DFT results

## InCl, sheet
HSE06@PBE results
calculated band-gap energy: 3.42 eV

## Sr4SeS3 (Pm-3m)
DFT (PBE) results
calculated band-gap energy: 2.42 eV

## SnZrS4 (P2/m, No. 10), two-dimensional (2D) nanosheet, 4-layer slab
HSE03 results
calculated band-gap energy: 0.59 eV

## cubic Heusler Mn3Ge (Fm-3m)
DFT (r2SCAN) results
calculated band-gap energy: 0.00 eV
measured: Mn3Ge (phase not stated): band gap = 0 eV (a metal, no gap)